Simulation summary

formula	method	result
Al for Ge in plane 5 (site 3, with 3 Ge and 1 Si as neighbours) at a contact of amorphous Ti0.50(Si,Ge)0.50 on Si0.5Ge0.5, sample 9	r²SCAN (VASP, relaxed)	segregation energy relative to the bulk -0.274 eV; electron SBH shift 1.00 eV; extra volume due to the impurity atom -2.25 Å³
substitutional Sn on Si site 10, coordinated by 4 Ti and 3 Si, on the film side of the interface between Si and amorphous Ti₀.₅₀Si₀.₅₀ (wide sample 10)	HSE06 + SOC (our DFT code)	segregation energy relative to the bulk -0.526 eV; electron SBH shift -0.0285 eV
sample 23 of the a-Ti₀.₅₀(Si,Ge)0.50/Si₀.₅Ge₀.₅ contact stack with Se in place of Ge in the film (site 3, coordination shell of 2 Ti, 2 Ge and 1 Si)	PET-MAD (a learned potential, unrelaxed)	segregation energy relative to the bulk -1.78 eV
S-for-Si substitution at plane 4, site 8 (4-fold coordinated by Si) in wide sample 9 of the a-Ti₀.₅₀Si₀.₅₀-on-Si contact	r²SCAN (VASP, relaxed)	segregation energy relative to the bulk -0.598 eV; electron SBH shift -0.533 eV; extra volume due to the impurity atom 0.309 Å³
B-for-Si substitution at plane 4, site 1 (4-fold coordinated by Si) in a-Pt₀.₅₀Si₀.₅₀-on-Si contact sample 3	r²SCAN (VASP, relaxed)	segregation energy relative to the bulk -0.00778 eV; electron SBH shift 0.523 eV; extra volume due to the impurity atom -11.0 Å³
sample 3 of the Si/amorphous Ni₀.₅₀Si₀.₅₀ junction with Si replaced by Ga at site 10 of the film (neighbour shell of 7 Ni and 2 Si)	r²SCAN (VASP, relaxed, force limit: 0.01)	segregation energy relative to the bulk -0.738 eV; electron SBH shift 0.0219 eV; extra volume due to the impurity atom 1.23 Å³
Ga-for-Si substitution at plane 2, site 1 (4-fold coordinated by Si) in a-Ti₀.₅₀Si₀.₅₀-on-Si contact sample 15	PET-MAD (a learned potential, unrelaxed)	segregation energy relative to the bulk -0.152 eV
sample 6 of the Si/amorphous Ti₀.₅₀Si₀.₅₀ junction with Si replaced by As at site 10 of the film (neighbour shell of 4 Ti and 4 Si)	r²SCAN (VASP, relaxed)	segregation energy relative to the bulk -0.463 eV; electron SBH shift 0.00509 eV; extra volume due to the impurity atom 1.98 Å³
sample 11 of the a-Ti₀.₅₀(Si,Ge)0.50/Si₀.₅Ge₀.₅ contact stack with As in place of Ge in the film (site 11, coordination shell of 5 Ti, 2 Ge and 1 Si)	r²SCAN (VASP, relaxed)	segregation energy relative to the bulk -1.59 eV; electron SBH shift 0.0795 eV; extra volume due to the impurity atom -9.01 Å³
substitutional P on Si site 1 (4 Ti and 3 Si neighbors) in layer 1 of the a-Ti₀.₅₀Si₀.₅₀/Si interface (sample 3)	PET-MAD (a learned potential, unrelaxed)	segregation energy relative to the bulk -0.0785 eV
sample 2 of the Si/amorphous Ti₀.₆₂Si₀.₃₈ junction with Si replaced by In at site 8 of the film (neighbour shell of 8 Ti and 1 Si)	r²SCAN (VASP, relaxed, spin orbit: False)	segregation energy relative to the bulk 0.163 eV; electron SBH shift 0.0469 eV; extra volume due to the impurity atom 4.73 Å³
Sb-for-Si substitution in layer 3 of a-Ti₀.₃₃(Si,Ge)0.67/Si₀.₅Ge₀.₅ interface sample 3 (site 1, NN: 1 Ge + 3 Si)	r²SCAN (VASP, relaxed)	segregation energy relative to the bulk -0.411 eV; electron SBH shift -0.751 eV; extra volume due to the impurity atom 6.41 Å³
phosphorus interstitial at site 1 (1 Ti, 3 Ge and 4 Si neighbours) in an amorphous Ti₀.₅₀(Si,Ge)0.50 contact layer on Si₀.₅Ge₀.₅ (sample 23)	PET-MAD (a learned potential, unrelaxed)	segregation energy relative to the bulk 2.33 eV
B-for-Si substitution in layer 3 of a-Ti₀.₆₂(Si,Ge)0.38/Si₀.₅Ge₀.₅ interface sample 3 (site 2, NN: 2 Ge + 2 Si)	PET-MAD (a learned potential, unrelaxed)	segregation energy relative to the bulk 0.166 eV
silicon contacted by amorphous Ti₀.₅₀Si₀.₅₀ (wide sample 1) with the Si atom at site 1 of plane 2 (first neighbours: 1 Ti, 4 Si) replaced by Se	r²SCAN (VASP, relaxed)	segregation energy relative to the bulk -1.25 eV; electron SBH shift 0.00755 eV; extra volume due to the impurity atom 2.93 Å³
substitutional Sb on Si site 10, coordinated by 4 Ti and 3 Si, on the film side of the interface between Si and amorphous Ti₀.₅₀Si₀.₅₀ (wide sample 10)	HSE06 + SOC	segregation energy relative to the bulk -1.19 eV; electron SBH shift -0.0272 eV